First-principles data

compound, symmetry, case, method, surface energy per unit area [J m⁻²]
vanadium gallium carbide (V4GaC2), P6_3/mmc, (0001)-oriented surface, DFT-r2SCAN, 2.60